r2SCAN run on Ni4ZnGaN2 in P-6m2 finished: density of states within about 0.2 eV of the Fermi level = 0.680 states/eV per atom, shear modulus (Hill average) = 68.87 GPa, Young's modulus (Hill average) = 182.0 GPa, elastic constant C11 = 239.1 GPa, elastic constant C12 = 106.3 GPa, elastic constant C13 = 145.6 GPa
PBEsol run on intermetallic Pt₄MgGa₅ in Cm, No. 8 finished: density of states within about 0.2 eV of the Fermi level = 0.259 states/eV per atom